DFT results

optPBE-vdW gives Zn2Cd3SSe4 (11-20) (R3m, no. 160) (8.3 Å film) an electron affinity χ of 4.4 eV.

HSE06 hybrid DFT gives Mg5CaAs4 (11-20) (P-3m1, no. 164) (8.6 Å film) an electron affinity χ of 3.2 eV.

r2SCAN+rVV10 gives a sheet of Ge2Bi2Se5 (P-3m1) (1 layer) an electron affinity χ of 4.8 eV.

HSE12 gives HgAg2GeSe3Te (010) (Cm, no. 8) (12.6 Å film) an electron affinity χ of 4.7 eV.

rSCAN gives the (311) surface of Mg2Si (Fm-3m) (22.9 Å film) an electron affinity χ of 3.7 eV.

HSE06 hybrid DFT predicts that HgPdTl2Cl6 (100) (C2/m, no. 12) (10.3 Å film) has an electron affinity χ of 3.9 eV.

HSE03 gives neutral Mg on the Sn site (site 3 of 4) in a sheet of ZnSn4MgO6 (36-atom cell) (remark: doubtful) an electron affinity χ of 2.4 eV.

DFT-LDA gives MnSe2O5 (001) (C2/c, no. 15) (12.7 Å film) an electron affinity χ of 3.4 eV.